Calculated properties

Mn2SrSb2 [P-3m1] | r2SCAN | ρ_calc 5.18 g/cm3 | decomposition energy ΔE_d (compound minus competing phases) -69 meV/atom | cohesion energy 3.35 eV per atom
Tl6Pd3Na [P6/mmm] | r2SCAN | ρ_calc 10.89 g/cm3 | cohesion energy 2.69 eV per atom | electronic density of states at the Fermi level N(E_F) 0.408 per eV per atom
ReV2LiO9 [P4/n] | r2SCAN | ρ_calc 3.97 g/cm3 | cohesion energy 5.60 eV per atom
GaTlMg2 [Fm-3m] | PBEsol | ρ_calc 6.30 g/cm3 | electronic density of states at the Fermi level N(E_F) 0.30 per eV per atom
Tl7Ag3 [P63mc] | r2SCAN | ρ_calc 11.15 g/cm3 | decomposition energy ΔE_d (compound minus competing phases) 85 meV/atom | cohesion energy 2.23 eV per atom | electronic density of states at the Fermi level N(E_F) 0.41 per eV per atom
TaS2 [P63/mmc] | LDA | ρ_calc 7.61 g/cm3 | electronic density of states at the Fermi level N(E_F) 0.75 per eV per atom [measured: density = 6.86 g/cm³ (hexagonal)]
ZnHg3Se2Cl4 [Cmc21] | r2SCAN | ρ_calc 5.72 g/cm3 | decomposition energy ΔE_d (compound minus competing phases) 4 meV/atom | cohesion energy 2.12 eV per atom
SnCa3H2 [Cmcm] | r2SCAN | ρ_calc 3.04 g/cm3 | decomposition energy ΔE_d (compound minus competing phases) -30 meV/atom | cohesion energy 3.11 eV per atom
cubic perovskite sodium metatantalate | r2SCAN+rVV10 | ρ_calc 6.85 g/cm3 | decomposition energy ΔE_d (compound minus competing phases) 30 meV/atom | cohesion energy 6.51 eV per atom [measured: NaTaO3 (perovskite type, Pnma): density = 7.119 g/cm³ (X-ray cell volume)]
1T-titanium disulphide | optB86b-vdW | ρ_calc 3.29 g/cm3 | electronic density of states at the Fermi level N(E_F) 0.13 per eV per atom [measured: density = 3.22 g/cm³ (hexagonal)]
Li2BF5 [I41/amd] | r2SCAN | ρ_calc 2.51 g/cm3 | decomposition energy ΔE_d (compound minus competing phases) 25 meV/atom | cohesion energy 4.86 eV per atom
Sn2In2YbSr [P-6m2] | PBE | ρ_calc 6.50 g/cm3 | decomposition energy ΔE_d (compound minus competing phases) 45 meV/atom | cohesion energy 2.82 eV per atom | electronic density of states at the Fermi level N(E_F) 0.24 per eV per atom
BaY3Zn4Se2 [R-3m] | r2SCAN | ρ_calc 5.75 g/cm3 | decomposition energy ΔE_d (compound minus competing phases) 26 meV/atom | cohesion energy 3.66 eV per atom | electronic density of states at the Fermi level N(E_F) 0.41 per eV per atom
Ca3Hg [Pnma] | r2SCAN | ρ_calc 3.77 g/cm3
Zr2NbAu [P42/mmc] | LDA | ρ_calc 10.49 g/cm3 | electronic density of states at the Fermi level N(E_F) 0.59 per eV per atom
BiPdTh [P-62m] | r2SCAN+rVV10 | ρ_calc 12.07 g/cm3 | cohesion energy 5.19 eV per atom | electronic density of states at the Fermi level N(E_F) 0.849 per eV per atom
ThLa4 [R-3m] | r2SCAN | ρ_calc 7.32 g/cm3 | cohesion energy 4.31 eV per atom
TlKTe3 [Cc] | r2SCAN+rVV10 | ρ_calc 6.07 g/cm3 | decomposition energy ΔE_d (compound minus competing phases) 12 meV/atom | cohesion energy 2.69 eV per atom
BeK2SiSe4 [I-42m] | r2SCAN | ρ_calc 3.64 g/cm3 | decomposition energy ΔE_d (compound minus competing phases) 46 meV/atom | cohesion energy 3.58 eV per atom
LaRuRhP2 [I-4m2] | r2SCAN | ρ_calc 7.51 g/cm3 | decomposition energy ΔE_d (compound minus competing phases) 5 meV/atom | cohesion energy 5.68 eV per atom | electronic density of states at the Fermi level N(E_F) 0.35 per eV per atom
Na11LiP4O16 [P-421c] | r2SCAN | ρ_calc 2.78 g/cm3 | decomposition energy ΔE_d (compound minus competing phases) 11 meV/atom | cohesion energy 4.64 eV per atom
Nb9C8 [P-31m] | PBEsol | ρ_calc 7.83 g/cm3 | electronic density of states at the Fermi level N(E_F) 0.43 per eV per atom
In2KPS2 [P-4m2] | r2SCAN+rVV10 | ρ_calc 3.88 g/cm3 | cohesion energy 3.51 eV per atom
Pb7K2 [P-3m1] | r2SCAN | ρ_calc 8.07 g/cm3 | decomposition energy ΔE_d (compound minus competing phases) 21 meV/atom | cohesion energy 2.56 eV per atom | electronic density of states at the Fermi level N(E_F) 0.40 per eV per atom